First-principles data

clean Co(0001) compared with amorphous SiO2 with an OH density of 4.1 nm⁻², initial uptake of HfCl4 after the inhibitor 3-hexyne (100 Pa; a layer with a one-molecule gap in each cell wherever it stays), precursor at 10 Pa | transition-state theory on r2SCAN+rVV10 (no better than guessing on published processes) (remark: this method missed its lab check on sticking probabilities; first steps on ideal surfaces, not a film's selectivity; one patch of a glass that a learned potential made; the limits are for a further step that takes 1 s or no time; the slab has a lower form; this approach missed its lab check on selectivity; uptake on Co(0001) is rough) | log10 uptake-rate ratio, Co(0001) over SiO2, at 150 °C (lower bound) -7.1 | log10 uptake-rate ratio, Co(0001) over SiO2, at 250 °C (lower bound) -8.9 | log10 uptake-rate ratio, Co(0001) over SiO2, at 350 °C (lower bound) -10.0 | upper limit of the common logarithm of the uptake rate on Co(0001) divided by that on SiO2, 150 °C 0.0 | upper limit of the common logarithm of the uptake rate on Co(0001) divided by that on SiO2, 250 °C 0.0 | upper limit of the common logarithm of the uptake rate on Co(0001) divided by that on SiO2, 350 °C 0.0